DFT results

Formula, System, Functional, Remark, ΔETS (vs. separated reactants) [eV], Activation barrier from the adsorbed state [eV], "Reaction energy to the adsorbed products, relative to the separated reactants [eV]", Reaction energy from the separated reactants to the separated products [eV]
amorphous SiO2 with 4.1×10¹⁴ OH/cm², "reaction O-[C3H9Si]* + MoCl5 → O-MoCl4* + [C3H9Si]Cl at a full inhibitor layer of (dimethylamino)trimethylsilane (bound by SiMe3(NMe2) + H* → SiC3H9* + C2H7N; 2.8 per nm²), 1.45 nm² of surface per supercell", optB88-vdW//r2SCAN+rVV10, not checked against measurements; one patch of a glass that a learned potential made; the slab has a lower form, 0.86, 1.61, -0.33, 0.24